Calculated properties

Q: What does GGA-PBEsol give for Mo3Rh [P63/mmc] (remark: doubtful: the cell is unstable against strain in DFT)?
A: The C11 is 108.2 GPa, the C12 is 432.8 GPa, the C13 is 239.0 GPa, the C33 is 370.9 GPa and the C44 is 38.85 GPa.

Task: estimate the PET-OMat-S (machine-learned potential) result for CuSc4AlTe8 [P-42m, no. 111].
Answer: C11 20.65 GPa, C12 13.17 GPa, C13 15.79 GPa, C33 27.79 GPa and C44 -8.29 GPa

Q: What does SevenNet-l3i5 (machine-learned potential) give for AgNiGaAl [P4mm, no. 99]?
A: The C11 is 152.5 GPa, the C12 is 109.7 GPa, the C13 is 99.13 GPa, the C33 is 124.1 GPa and the C44 is -12.29 GPa.

Task: estimate the PET-OMAD-S (machine-learned potential) result for RbNaPdC2 [P3m1, no. 156].
Answer: C11 31.44 GPa, C12 22.65 GPa, C13 15.69 GPa, C33 279.2 GPa and C44 3.78 GPa

Q: What does HSE give for Mg2IrSi2 [P4/mbm, no. 127] (remark: doubtful: the cell is unstable against strain in DFT)?
A: The C11 is 165.9 GPa, the C12 is 256.7 GPa, the C13 is 37.75 GPa, the C33 is 195.8 GPa and the C44 is 26.94 GPa.

Task: estimate the PET-MAD-S 1.6 (machine-learned potential) result for Pb4HgS5 [R-3m, no. 166] (remark: doubtful: the cell is unstable against strain in DFT).
Answer: C11 6.74 GPa, C12 125.4 GPa, C13 46.75 GPa, C33 83.51 GPa and C44 -76.58 GPa

Q: What does PET-MAD-S 1.6 (machine-learned potential) give for KCaBN2 [I-4m2, no. 119] (remark: doubtful: the cell is unstable against strain in DFT)?
A: The C11 is 43.85 GPa, the C12 is 75.17 GPa, the C13 is 34.51 GPa, the C33 is 63.12 GPa and the C44 is -5.95 GPa.

Q: What does r²SCAN give for VNi [Pm-3m] (remark: doubtful: the cell is unstable against strain in DFT)?
A: The C11 is 142.3 GPa, the C12 is 207.6 GPa and the C44 is 120.4 GPa.

Q: What does EAM (force field) give for AgNi [Pm-3m, no. 221]?
A: The C11 is 127.6 GPa, the C12 is 134.5 GPa and the C44 is 74.69 GPa.

Task: estimate the MACE-MPA-0 (machine-learned potential) result for NaCs4NBr2 [R-3m, no. 166].
Answer: C11 13.38 GPa, C12 12.70 GPa, C13 10.96 GPa, C33 14.31 GPa and C44 6.70 GPa

Q: What does PET-OMAD-S (machine-learned potential) give for TiIrZnCu [F-43m, no. 216] (remark: doubtful: the cell is unstable against strain in DFT)?
A: The C11 is 173.2 GPa, the C12 is 183.0 GPa and the C44 is 75.29 GPa.

Task: estimate the PET-OMAD-S (machine-learned potential) result for LaPtIrP2 [I-4m2, no. 119] (remark: doubtful: it relaxed to a cell whose proportions differ from the given one's by over 8%).
Answer: C11 125.3 GPa, C12 198.2 GPa, C13 124.9 GPa, C33 217.1 GPa and C44 51.51 GPa

Q: What does MACE-MPA-0 (machine-learned potential) give for RbNa2CuS2 [I4/mmm, no. 139] (remark: doubtful: the cell is unstable against strain in DFT)?
A: The C11 is 41.44 GPa, the C12 is 12.05 GPa, the C13 is 20.58 GPa, the C33 is 47.97 GPa and the C44 is -7.59 GPa.

Task: estimate the PET-OMAD-S (machine-learned potential) result for La3In2Ga [P-3m1, no. 164].
Answer: C11 75.47 GPa, C12 50.52 GPa, C13 31.26 GPa, C33 94.71 GPa and C44 4.09 GPa

Q: What does GGA-PBEsol give for BaMgO2 [P4/nmm, no. 129] (remark: doubtful: the cell is unstable against strain in DFT)?
A: The C11 is 98.96 GPa, the C12 is 178.4 GPa, the C13 is 43.04 GPa, the C33 is 175.2 GPa and the C44 is 39.97 GPa.

Task: estimate the LDA result for RbAgCl2 [P4/nmm, no. 129] (remark: doubtful: the cell is unstable against strain in DFT).
Answer: C11 20.85 GPa, C12 39.15 GPa, C13 16.67 GPa, C33 52.12 GPa and C44 3.72 GPa

Q: What does GGA-PBEsol give for LaAuTe [P4/nmm, no. 129]?
A: The C11 is 80.22 GPa, the C12 is 59.23 GPa, the C13 is 55.08 GPa, the C33 is 82.65 GPa and the C44 is -1.21 GPa.

Task: estimate the SevenNet-l3i5 (machine-learned potential) result for Heusler HfPd2Sn.
Answer: C11 135.5 GPa, C12 142.6 GPa and C44 52.37 GPa

Q: What does GGA-PBEsol give for MgSr2Sb2 [P-3m1, no. 164] (remark: doubtful: the cell is unstable against strain in DFT)?
A: The C11 is 39.53 GPa, the C12 is 44.04 GPa, the C13 is 17.40 GPa, the C33 is 65.28 GPa and the C44 is 16.95 GPa.

Task: estimate the PET-MAD-S 1.6 (machine-learned potential) result for Hf2ZrCN [R3m, no. 160] (remark: doubtful: the cell is unstable against strain in DFT).
Answer: C11 243.6 GPa, C12 68.93 GPa, C13 60.13 GPa, C33 281.0 GPa and C44 -144.4 GPa

Q: What does GGA-PBEsol give for LiZn2GaPb [I-4m2, no. 119] (remark: doubtful: the cell is unstable against strain in DFT)?
A: The C11 is -236.4 GPa, the C12 is 322.2 GPa, the C13 is 38.14 GPa, the C33 is 85.81 GPa and the C44 is 4.59 GPa.

Q: What does SevenNet-l3i5 (machine-learned potential) give for CsNbO3 [R3m, no. 160] (remark: doubtful: the cell is unstable against strain in DFT)?
A: The C11 is 120.9 GPa, the C12 is 33.76 GPa, the C13 is 9.80 GPa, the C33 is 145.6 GPa and the C44 is 8.84 GPa.

Task: estimate the GGA-PBEsol result for AuPt [P-6m2] (remark: doubtful: the cell is unstable against strain in DFT).
Answer: C11 124.1 GPa, C12 155.1 GPa, C13 127.0 GPa, C33 370.0 GPa and C44 40.76 GPa

Task: estimate the PET-MAD-S 1.6 (machine-learned potential) result for TaTiSb [P4/nmm] (remark: doubtful: the cell is unstable against strain in DFT).
Answer: C11 134.9 GPa, C12 135.2 GPa, C13 117.8 GPa, C33 231.1 GPa and C44 -41.00 GPa